Computed values

1. InGaZnO<sub>4</sub> (amorphous, low density, 5.24 g/cm³), Ga atom (with a share of the trapped electrons; neighbours O at 1.84, 1.88 and 1.89 Å; nearest metal Zn at 2.56 Å; 1.67 Å from the defect) at an O vacancy holding one H (charge -1; as H on metal; the missing O was bonded to 1 Ga and 2 Zn; nearest metals Zn at 1.3 Å, Zn at 1.6 Å, Ga at 1.7 Å, In at 3.1 Å and Zn at 3.5 Å): HSE06 ΔSCF on r2SCAN geometries (remark: not checked against measurements; a learned potential made the glass; metals trap two of the electrons, and in HSE06 such forms are almost never as stable as charge +1; without the cell's charged background, about 0.2 eV higher per unit of positive charge) E<sub>B</sub>(Ga 2p) − ⟨E<sub>B</sub>(Ga 2p, defect-free film)⟩ -0.83 eV
2. amorphous Ga2O3, Ga atom (with a share of the trapped electrons; neighbours O at 1.88, 1.94 and 1.95 Å; nearest metal Ga at 2.43 Å; 3.97 Å from the defect) at interstitial H (charge -1; as a hydroxyl; nearest metals Ga at 2.4 Å, Ga at 2.4 Å, Ga at 2.5 Å, Ga at 2.8 Å and Ga at 3.2 Å): HSE06 ΔSCF on r2SCAN geometries (remark: not checked against measurements; a learned potential made the glass; metals trap two of the electrons, and in HSE06 such forms are almost never as stable as charge +1; includes a lasting rearrangement of the glass; without the cell's charged background, about 0.2 eV higher per unit of positive charge) E<sub>B</sub>(Ga 2p) − ⟨E<sub>B</sub>(Ga 2p, defect-free film)⟩ -0.92 eV